Calculated properties

Ga<sub>3</sub>In<sub>2</sub>As<sub>4</sub>Sb [Cm] by r2SCAN+D3(BJ) (remark: doubtful: it includes the strain energy of another functional's geometry) → formation energy -0.4 eV per atom
Hf<sub>6</sub>ZrTiN<sub>8</sub> (hafnium zirconium titanium nitride) [Cm] by DFT (PBE) → formation energy -1.6 eV per atom
CuPt-type Ga<sub>2</sub>AsSb, (11-20) slab, 4.2 Å slab by r2SCAN meta-GGA → electron affinity 3.8 eV
Sn<sub>2</sub>S<sub>3</sub>Se [P3m1], neutral S-on-Se antisite defect (site 1 of 2), relative to the pure elements, supercell of 36 atoms by r2SCAN+rVV10 (remark: doubtful: it includes the strain energy of another functional's geometry) → formation energy -0.3 eV
ZnMgSSe [P3m1] by DFT (PBE) → volume 23 Å³ per atom
CoIrGeSi [P2<sub>1</sub>], (100) slab, 9.3 Å slab by DFT (PBEsol) → work function 4.7 eV
Ni<sub>9</sub>Al<sub>2</sub>Ge (nickel aluminum germanide) [P-3m1], (0001) slab, 18.3 Å slab by DFT (PBEsol) → surface energy 2.3 J/m²
In4TeSSe2 [Cm] by PET-OMat-S+D3(BJ) (machine-learned potential) → volume 30 Å³ per atom
FeS [P4/nmm], sheet, 1 layer by r2SCAN+rVV10 → cleavage energy 0.4 J/m²
Mg<sub>3</sub>ZnO<sub>4</sub> (magnesium zinc oxide) [Amm2] by rigid-ion Morse (force field) → energy of mixing from ZnO and MgO in the P42/mnm structure 0.012 meV/atom
Nb2CO2Se [P21], (100) surface, 10.9 Å film by DFT (PBEsol) → surface energy 0.5 J/m²
TiW3C2N2 [P3m1] by DFT (PBEsol) → density of states within about 0.4 eV of the Fermi level 0.321 states/eV per atom
PdNiSi (palladium nickel silicide) [P-62m], (10-10) slab, 10.6 Å slab by r2SCAN meta-GGA → computed band gap 0.0 eV
Ga<sub>5</sub>InP<sub>3</sub>Sb<sub>2</sub>As [Pm] by PW91 → formation energy -0.3 eV per atom
β-cesium trichlorochromate(II), (100) slab, 6.2 Å slab by DFT (PBEsol) (remark: not the ground state) → largest spin moment on one atom 3.309 μB
Heusler SnCo<sub>2</sub>Ti, (110) slab, 4.3 Å slab by DFT (PBE) → work function 4.1 eV